LuScO2S in P4mm, #99 (using the LaScO2S cell parameters) was studied in r²SCAN, where its average nearest-neighbor distance equals 2.228 Å and its average distance from the Lu site to its 4 nearest neighbors equals 2.289 Å.
zinc-blende HgS (+1.2% shear deformation between [110] and [001]) was studied in GGA-PBEsol, where its average nearest-neighbor distance equals 2.549 Å, its shortest Hg–neighbor distance in the first coordination shell equals 2.549 Å and its longest Hg–neighbour distance in the first coordination sphere equals 2.551 Å.
Within r²SCAN, ordered Hg0.6Zn0.4Te in I-4m2, #119 (+2.4% strain along [001], no Poisson relaxation) is found to have an average nearest-neighbor distance of 2.757 Å, a shortest Te–neighbor distance in the first coordination shell of 2.695 Å and a longest Te–neighbour distance in the first coordination sphere of 2.857 Å.
AgCuCdSiTe4 in I-4 (+2% biaxial strain in the (110) plane, other dimensions held) was studied in HSE06, where its average nearest-neighbor distance equals 2.642 Å, its shortest Te–neighbor distance in the first coordination shell equals 2.556 Å and its longest Te–neighbour distance in the first coordination sphere equals 2.922 Å.
ordered LaAg3Al0.5Ga1.5 in P-6m2, #187 (using the Sr2Ag6AlGa3 cell parameters) was studied in GGA-PBEsol, where its average nearest-neighbor distance equals 2.791 Å and its average distance from the La site to its 18 nearest neighbors equals 3.481 Å.
hafnium niobium nitride (HfNb2N) in P4/nmm, #129 (+3% biaxial strain in (001), no Poisson relaxation) was studied in r²SCAN, where its average nearest-neighbor distance equals 2.341 Å, its shortest N–neighbor distance in the first coordination shell equals 2.169 Å and its longest N–neighbour distance in the first coordination sphere equals 2.387 Å.
Ba2YAg5S6 in C2/m (+1% biaxial strain in the (010) plane, other dimensions held) was studied in GGA-PBEsol, where its average nearest-neighbor distance equals 2.607 Å, its shortest S–neighbor distance in the first coordination shell equals 2.380 Å and its longest S–neighbour distance in the first coordination sphere equals 3.259 Å.
Within r²SCAN, KAgSbCl6 in C2, #5 (using the KAgBiCl6 cell parameters) is found to have an average nearest-neighbor distance of 2.621 Å and an average distance from the Sb site to its 6 nearest neighbors of 2.542 Å.
Ca2LaC2 in R-3m (on the lattice of Ca2LaN2) was studied in r2SCAN+D3(BJ), where its average nearest-neighbor distance equals 2.518 Å and its average distance from the C site to its 6 nearest neighbors equals 2.575 Å.
Within r2SCAN+D3(BJ), 2H-NbSe2 (+1.5% shear deformation between [1-100] and [0001]) is found to have an average nearest-neighbor distance of 2.597 Å, a shortest Se–neighbor distance in the first coordination shell of 2.596 Å and a longest Se–neighbour distance in the first coordination sphere of 2.600 Å.
Mg3Zn3SnO8 in C2/m (on the lattice of Mg3Zn3GeO8) was studied in r²SCAN, where its average nearest-neighbor distance equals 2.071 Å and its average distance from the Sn site to its 6 nearest neighbors equals 2.033 Å.
hafnium tin platinum selenide (Hf2SnPtSe8) in P3m1, #156 (using the Hf2SnPtS8 cell parameters) was studied in r2SCAN+rVV10, where its average nearest-neighbor distance equals 2.594 Å and its average distance from the Se site to its 3 nearest neighbors equals 2.595 Å.
LiHfIrGe in F-43m (on the lattice of LiHfIrSn) was studied in r²SCAN, where its average nearest-neighbor distance equals 2.779 Å and its average distance from the Ge site to its 8 nearest neighbors equals 2.779 Å.
Within r²SCAN, Zr2CN in I41/amd, #141 (using the Ti2CN cell parameters) is found to have an average nearest-neighbor distance of 2.136 Å and an average distance from the Zr site to its 6 nearest neighbors of 2.139 Å.
Within r²SCAN, copper indium scandium oxide (Cu2InScO4) in P2/m, #10 (using the Cu2InAlO4 cell parameters) is found to have an average nearest-neighbor distance of 1.851 Å and an average distance from the Sc site to its 6 nearest neighbors of 2.051 Å.
Within r²SCAN, LuPd4In in F-43m (on the lattice of LuCu4In) is found to have an average nearest-neighbor distance of 2.652 Å and an average distance from the Pd site to its 6 nearest neighbors of 2.512 Å.
Within HSE06, La2CuAsS5 in Ima2 (on the lattice of La2CuSbS5) is found to have an average nearest-neighbor distance of 2.405 Å and an average distance from the As site to its 4 nearest neighbors of 2.484 Å.
Sc2S3 in R-3c (+1.6% biaxial strain in the (11-20) plane, other dimensions held) was studied in r²SCAN, where its average nearest-neighbor distance equals 2.581 Å, its shortest S–neighbor distance in the first coordination shell equals 2.579 Å and its longest S–neighbour distance in the first coordination sphere equals 2.647 Å.
Within r²SCAN, L10 MnAl (-2.4% biaxial strain in (110), no Poisson relaxation) is found to have an average nearest-neighbor distance of 2.586 Å, a shortest Al–neighbor distance in the first coordination shell of 2.586 Å and a longest Al–neighbour distance in the first coordination sphere of 2.682 Å.
W4Nb7Mo intermetallic in I4/mmm, #139 (using the Ta4Nb7Mo cell parameters) was studied in GGA-PBEsol, where its average nearest-neighbor distance equals 2.814 Å and its average distance from the W site to its 8 nearest neighbors equals 2.816 Å.
B2PAs in Pmc21, #26 (+2.4% biaxial strain in (001), no Poisson relaxation) was studied in HSE06, where its average nearest-neighbor distance equals 2.017 Å, its shortest As–neighbor distance in the first coordination shell equals 2.081 Å and its longest As–neighbour distance in the first coordination sphere equals 2.105 Å.
NbCo2Cu in Fm-3m (+1.5% biaxial strain in the (001) plane, other dimensions held) was studied in r²SCAN, where its average nearest-neighbor distance equals 2.536 Å, its shortest Nb–neighbor distance in the first coordination shell equals 2.536 Å and its longest Nb–neighbour distance in the first coordination sphere equals 2.536 Å.
Within r²SCAN, cadmium arsenide (CdAs2) in I4122, #98 (-2.4% strain along [110], no Poisson relaxation) is found to have an average nearest-neighbor distance of 2.525 Å, a shortest Cd–neighbor distance in the first coordination shell of 2.694 Å and a longest Cd–neighbour distance in the first coordination sphere of 2.712 Å.
Rb2GeSeTe in P21/m, #11 (using the K2GeSeTe cell parameters) was studied in GGA-PBEsol, where its average nearest-neighbor distance equals 2.822 Å and its average Rb-site bond length (first coordination sphere) equals 3.388 Å.